HgZn₂S₃ in Imm2, no. 44 by HSE => E_form -0.7 eV atom⁻¹
hafnium oxysulfide in Pnma, no. 62 by r2SCAN+rVV10 => E_form -2.7 eV atom⁻¹
La₂Zn₃Al₅ in P4mm, no. 99 by GGA-PBEsol => E_form -0.4 eV atom⁻¹
strontium tellurite in P2₁/c, no. 14, no spin by r²SCAN => E_form -2.1 eV atom⁻¹
BaIn2O4 in Pna21 by r2SCANh => E_form -2.1 eV atom⁻¹
PdPt₂P₆ in Pbca, no. 61 by r2SCAN+rVV10 => E_form -0.7 eV atom⁻¹
Cu₄CdSn in P6̄m2, no. 187 by r²SCAN => E_form 0.1 eV atom⁻¹
Cu₃Cd₆In₃Sn₂S₁₄ in P1, no. 1 by r2SCAN+rVV10 => E_form -0.6 eV atom⁻¹